monoclinic Hf2ZrScNb4 (Cm) was studied in HSE06 (remark: doubtful: it includes the strain energy of another functional's geometry), where its energy relative to the Cmm2 ordering with 0% unlike pairs equals 0.045 meV per atom.